Simulation summary

We ran RPBE on Cu at the coincidence boundary between Ru (0001) and hexagonal wurtzite AlN (000-1) terminated by N (Γ = 1/0.76 atoms/nm², 4:3 interface supercell, twisted by 30°, AlN lattice strained 0.5% and 0.5%) (remark: the same calculation in r2SCAN missed its lab check; an idealized interface, with no sites tried inside the AlN) and found that its change in ideal work of separation per segregant atom, Rice-Wang thermodynamic model, segregant on the Ru fracture surface (negative if embrittling) is -0.30 eV.
When Co solute at the fcc Rh Σ5 (001) twist grain boundary (solute coverage of one atom per 0.72 nm²) is calculated with DFT (PBEsol) (remark: only its sign in r2SCAN was checked against measurements), the effect of solute on work of separation, per solute atom, Rice-Wang (positive = cohesion-enhancing, negative = embrittling), ground-state solute site on either fracture surface is 0.12 eV.
We ran DFT (PBEsol) on N impurity at the Σ5 (210)[001] symmetric tilt grain boundary in face-centered cubic Cu (solute coverage of one atom per 0.86 nm²) (remark: only its sign in r2SCAN was checked against measurements) and found that its Rice-Wang ΔW_sep per solute, no solute migration to a better surface site after cleavage (< 0 embrittling) is -0.45 eV.
We ran RPBE on P substituting for Al at the coincidence interface of Al3Sc(111) with Ta-terminated WC-type TaN(0001) (one solute atom per 0.87 nm², matched at 1:4 surface cells, rotated by 0°, TaN strained by -1.6% and -1.6%) (remark: the same calculation in r2SCAN missed its lab check; an idealized interface, with no sites tried inside the TaN; the conductor would break within itself first) and found that its Rice-Wang ΔW_sep per solute, solute retained on the cleaved TaN surface (< 0 embrittling) is -1.33 eV.
When hcp Ru (20-21)[1-210] symmetric tilt grain boundary containing P (solute coverage of one atom per 0.72 nm²) is calculated with r2SCAN meta-GGA (remark: only its sign was checked against measurements; the host has moments that may be an artifact), the Rice-Wang ΔW_sep per solute, no solute migration to a better surface site after cleavage (< 0 embrittling) is -1.19 eV and the W_sep(segregated) − W_sep(clean), as-cleaved solute position is -0.27 J/m2.
When Cl substituting for Ru at the RuAl(110)/Si-terminated 3C-SiC(111) coincidence interface (Γ = 1/1.64 atoms/nm², 13:20 interface supercell, twisted by 16.1°, SiC lattice strained 0.8% and -1.3%) is calculated with RPBE (remark: the same calculation in r2SCAN missed its lab check; an idealized interface, with no sites tried inside the SiC; includes a transfer of charge that parted faces wouldn't have), the Rice-Wang ΔW_sep per solute, solute retained on the cleaved SiC surface (< 0 embrittling) is -3.57 eV.
We ran DFT (PBEsol) on Ti at the Σ19 (116)[1-10] symmetric tilt grain boundary in bcc Mo (solute coverage of one atom per 0.61 nm²) (remark: only its sign in r2SCAN was checked against measurements) and found that its Rice-Wang ΔW_sep per solute, no solute migration to a better surface site after cleavage (< 0 embrittling) is 0.11 eV.
We ran RPBE on Cl substituting for Cu at the coincidence interface of Al-terminated θ-CuAl2(001) with TiN(001) (one solute atom per 0.72 nm², matched at 1:4 surface cells, rotated by 0°, TiN strained by 0.3% and 0.3%) (remark: the same calculation in r2SCAN missed its lab check; an idealized interface, with no sites tried inside the TiN) and found that its Rice-Wang ΔW_sep per solute, solute retained on the cleaved TiN surface (< 0 embrittling) is -2.24 eV.
We ran rev-vdW-DF2 on Ag at the coherent Cu(111)–2 ML h-BN interface (Γ = 1/0.66 atoms/nm², 1:1 interface supercell, twisted by 0°, BN lattice strained 0.7% and 0.7%) (remark: the same calculation in r2SCAN missed its lab check; an idealized interface, with no sites tried inside the BN; includes a transfer of charge that parted faces wouldn't have) and found that its Rice-Wang ΔW_sep per solute, solute retained on the cleaved BN surface (< 0 embrittling) is 2.54 eV.
We ran r2SCAN meta-GGA on Cl at the Σ7 symmetric tilt GB with (321) boundary plane and [-111] rotation axis in fcc Ir (solute coverage of one atom per 0.83 nm²) (remark: only its sign was checked against measurements) and found that its Rice-Wang ΔW_sep per solute, no solute migration to a better surface site after cleavage (< 0 embrittling) is -3.74 eV and its W_sep(segregated) − W_sep(clean), as-cleaved solute position is -0.72 J/m2.
When Si substituting for Ru at the Σ9 (221)[1-10] symmetric tilt grain boundary in CsCl-type RuAl (one solute atom per 0.80 nm²) is calculated with DFT (PBEsol) (remark: not checked against measurements), the effect of solute on work of separation, per solute atom, Rice-Wang (positive = cohesion-enhancing, negative = embrittling), ground-state solute site on either fracture surface is -1.33 eV.
We ran DFT (PBEsol) on interstitial O at the coincidence interface of tetragonal MoSi2(110) with N-terminated WC-type TaN(0001) (one solute atom per 0.71 nm², matched at 4:9 surface cells, rotated by 0.1°, TaN strained by 2.8% and 2.5%) (remark: the same calculation in r2SCAN missed its lab check; an idealized interface, with no sites tried inside the TaN; the fracture surfaces are metastable) and found that its Rice-Wang ΔW_sep per solute, solute retained on the cleaved MoSi2 surface (< 0 embrittling) is -0.50 eV.
We ran RPBE on arsenic substituting for silicon at the Σ5 (310)[001] symmetric tilt grain boundary in fluorite NiSi2 (solute coverage of one atom per 0.92 nm²) (remark: not checked against measurements; the fracture surfaces are metastable; the cut leaves faces that lie above the crystal's plain ones) and found that its Rice-Wang ΔW_sep per solute, no solute migration to a better surface site after cleavage (< 0 embrittling) is -0.45 eV.
When Al substituting for Si at the (211) twin boundary in C11b MoSi2 (solute coverage of one atom per 0.85 nm²) is calculated with RPBE (remark: not checked against measurements), the Rice-Wang ΔW_sep per solute, no solute migration to a better surface site after cleavage (< 0 embrittling) is 0.62 eV.
We ran DFT (PBEsol) on Mo substituting for Ni at the Σ5 (310)[001] symmetric tilt grain boundary in CsCl-type NiAl (one solute atom per 0.78 nm²) (remark: not checked against measurements) and found that its effect of solute on work of separation, per solute atom, Rice-Wang (positive = cohesion-enhancing, negative = embrittling), ground-state solute site on either fracture surface is 0.42 eV.
We ran DFT (PBEsol) on Mn at the coincidence interface of Rh(111) with Ta-terminated WC-type TaN(0001) (one solute atom per 1.00 nm², matched at 16:13 surface cells, rotated by 13.9°, TaN strained by 1.5% and 1.5%) (remark: the same calculation in r2SCAN missed its lab check; an idealized interface, with no sites tried inside the TaN; the conductor would break within itself first) and found that its change in ideal work of separation per segregant atom, Rice-Wang thermodynamic model, segregant on the Rh fracture surface (negative if embrittling) is -0.05 eV.
We ran r2SCAN meta-GGA on Cl (Si site) at the Si-term. CoSi2(111)/Si-term. 3C-SiC(111) coincidence interface (Γ = 1/1.10 atoms/nm², 9:13 interface supercell, twisted by 13.9°, SiC lattice strained 1.5% and 1.5%) (remark: this method missed its lab check; an idealized interface, with no sites tried inside the SiC) and found that its Rice-Wang ΔW_sep per solute, solute retained on the cleaved CoSi2 surface (< 0 embrittling) is -2.00 eV and its change in interfacial work of separation ΔW_sep per area, solute on the CoSi2 side after fracture is -0.29 J/m2.
We ran DFT (PBEsol) on aluminum at the coincidence-lattice interface of copper (111) with the nitrogen-terminated (111) face of TiN (Γ = 1/0.66 atoms/nm², 4:3 interface supercell, twisted by 30°, TiN lattice strained -2.4% and -2.4%) (remark: the same calculation in r2SCAN missed its lab check; an idealized interface, with no sites tried inside the TiN) and found that its Rice-Wang ΔW_sep per solute, solute retained on the cleaved TiN surface (< 0 embrittling) is -1.01 eV.
When θ-CuAl2 with S substituted on Al sites at the (112)[1-10] symmetric tilt grain boundary (solute coverage of one atom per 0.83 nm²) is calculated with DFT (PBEsol) (remark: not checked against measurements; the fracture surfaces are metastable), the effect of solute on work of separation, per solute atom, Rice-Wang (positive = cohesion-enhancing, negative = embrittling), ground-state solute site on either fracture surface is -1.63 eV.
We ran r2SCAN meta-GGA on Si-site Sb at the (101) twin boundary in NiSi (MnP structure type) (solute coverage of one atom per 1.01 nm²) (remark: not checked against measurements; the fracture surfaces are metastable) and found that its effect of solute on work of separation, per solute atom, Rice-Wang (positive = cohesion-enhancing, negative = embrittling), ground-state solute site on either fracture surface is -1.48 eV, its change in work of separation per area, solute in the most favourable surface site on either side of the fracture is -0.23 J/m2 and its E_seg^FS (substitutional in bulk NiSi → lowest-energy site on either fracture surface, negative = bound) is -2.24 eV.
We ran r2SCAN meta-GGA on Si substituting for Al at the coincidence interface of RuAl(110) with Ta-terminated WC-type TaN(0001) (Γ = 1/1.51 atoms/nm², 6:10 interface supercell, twisted by 24.7°, TaN lattice strained 1.6% and -0.5%) (remark: this method missed its lab check; an idealized interface, with no sites tried inside the TaN; the host has moments that may be an artifact; may not be fully relaxed; the conductor would break within itself first) and found that its Rice-Wang ΔW_sep per solute, solute retained on the cleaved RuAl surface (< 0 embrittling) is 0.10 eV and its change in interfacial work of separation ΔW_sep per area, solute on the RuAl side after fracture is 0.01 J/m2.
We ran RPBE on N at the coincidence interface of W(001) with TiN(001) (one solute atom per 0.80 nm², matched at 8:9 surface cells, rotated by 45°, TiN strained by -0.2% and -0.2%) (remark: the same calculation in r2SCAN missed its lab check; an idealized interface, with no sites tried inside the TiN) and found that its Rice-Wang ΔW_sep per solute, solute retained on the cleaved TiN surface (< 0 embrittling) is 2.74 eV.
When W substituting for Si at the Σ11 (113)[1-10] symmetric tilt grain boundary in fluorite CoSi2 (one solute atom per 0.94 nm²) is calculated with DFT (PBEsol) (remark: not checked against measurements; the fracture surfaces are metastable), the effect of solute on work of separation, per solute atom, Rice-Wang (positive = cohesion-enhancing, negative = embrittling), ground-state solute site on either fracture surface is -0.40 eV.
We ran RPBE on Cu segregant at the Ti-terminated Ru(0001)/TiN(111) coincidence interface (Γ = 1/1.01 atoms/nm², 16:13 interface supercell, twisted by 13.9°, TiN lattice strained 0.3% and 0.3%) (remark: the same calculation in r2SCAN missed its lab check; an idealized interface, with no sites tried inside the TiN; the conductor would break within itself first) and found that its change in ideal work of separation per segregant atom, Rice-Wang thermodynamic model, segregant on the Ru fracture surface (negative if embrittling) is -0.26 eV.
We ran r2SCAN meta-GGA on H-segregated Mo(001)/TiN(001) coincidence interface (Γ = 1/0.79 atoms/nm², 8:9 interface supercell, twisted by 45°, TiN lattice strained -0.7% and -0.7%) (remark: this method missed its lab check; an idealized interface, with no sites tried inside the TiN) and found that its change in ideal work of separation per segregant atom, Rice-Wang thermodynamic model, segregant on the Mo fracture surface (negative if embrittling) is -0.62 eV and its solute-induced change in work of separation, with the solute on the Mo side after fracture is -0.13 J/m2.
We ran RPBE on Si substituting for Al at the coincidence interface of NiAl(110) with Si-terminated 3C-SiC(111) (Γ = 1/1.16 atoms/nm², 10:14 interface supercell, twisted by 10.9°, SiC lattice strained 1.4% and -0.6%) (remark: the same calculation in r2SCAN missed its lab check; an idealized interface, with no sites tried inside the SiC; includes a transfer of charge that parted faces wouldn't have) and found that its Rice-Wang ΔW_sep per solute, solute retained on the cleaved SiC surface (< 0 embrittling) is 1.05 eV.
We ran RPBE on interstitial nitrogen at the (113) twin boundary in C54 TiSi2 (1 solute atom per 0.72 nm², axes chosen with a < b < c) (remark: not checked against measurements; the fracture surfaces are metastable) and found that its Rice-Wang ΔW_sep per solute, no solute migration to a better surface site after cleavage (< 0 embrittling) is 0.48 eV.
We ran r2SCAN meta-GGA on S replacing Si at the coherent interface between C54-TiSi2(001) and O-terminated α-quartz SiO2(0001) (1 solute atom/0.59 nm², supercell matching 1:1 surface cells, rotation θ = 0.1°, ε(SiO2) = -2.9%, -3.4%, with a < b < c) (remark: this method missed its lab check; an idealized interface, with no sites tried inside the SiO2; the host has moments that may be an artifact; the conductor would break within itself first; the fracture surfaces are metastable; the bare oxygen-rich face may have a lower form) and found that its Rice-Wang ΔW_sep per solute, solute retained on the cleaved TiSi2 surface (< 0 embrittling) is -1.63 eV and its change in interfacial work of separation ΔW_sep per area, solute on the TiSi2 side after fracture is -0.44 J/m2.
When interfacial C at coincident Ir(111)/Ti(0001) (interfacial solute density of one atom per 1.02 nm², 16:13 surface cells in coincidence at 13.9°, titanium layer strained by 2.7% and 2.7%) is calculated with RPBE (remark: the same calculation in r2SCAN missed its lab check; an idealized interface, with no sites tried inside the Ti; the interface's composition is only metastable; a lower structure may exist; the conductor would break within itself first), the change in ideal work of separation per segregant atom, Rice-Wang thermodynamic model, segregant on the Ir fracture surface (negative if embrittling) is -0.09 eV.
We ran r2SCAN meta-GGA on P substituting for Co at the coincidence interface of Si-terminated CoSi2(111) with β-Si3N4(0001) (Γ = 1/0.49 atoms/nm², 4:1 interface supercell, twisted by 0°, Si3N4 lattice strained -1.2% and -1.2%) (remark: this method missed its lab check; an idealized interface, with no sites tried inside the Si3N4; the fracture surfaces are metastable) and found that its Rice-Wang ΔW_sep per solute, solute retained on the cleaved CoSi2 surface (< 0 embrittling) is -0.37 eV and its change in interfacial work of separation ΔW_sep per area, solute on the CoSi2 side after fracture is -0.12 J/m2.
When aluminum at the coincidence-lattice interface of iridium (111) with the tantalum-terminated (0001) face of WC-type TaN (Γ = 1/1.02 atoms/nm², 16:13 interface supercell, twisted by 13.9°, TaN lattice strained 2.7% and 2.7%) is calculated with DFT (PBEsol) (remark: the same calculation in r2SCAN missed its lab check; an idealized interface, with no sites tried inside the TaN; the conductor would break within itself first), the Rice-Wang ΔW_sep per solute, solute retained on the cleaved TaN surface (< 0 embrittling) is 1.10 eV.
We ran r2SCAN meta-GGA on H at the coincidence interface of Cu(111) with Al-terminated wurtzite AlN(0001) (one solute atom per 0.72 nm², matched at 13:9 surface cells, rotated by 13.9°, AlN strained by -2.2% and -2.2%) (remark: this method missed its lab check; an idealized interface, with no sites tried inside the AlN; the conductor would break within itself first) and found that its change in ideal work of separation per segregant atom, Rice-Wang thermodynamic model, segregant on the Cu fracture surface (negative if embrittling) is -0.42 eV and its solute-induced change in work of separation, with the solute on the Cu side after fracture is -0.09 J/m2.